r2SCAN+U predicts that SrFe2O(BO3)2 in R32 has a volume of 15.2 Å³/atom.